DFT results

Compound & Space group & Functional & Mean atomic volume [Å^3/atom] \\
\hline
Mg8Pd2Bi & C2/m & r2SCAN & 21.0 \\
Ba3Pt2Sn7 & Cmmm & r2SCAN & 28.8 \\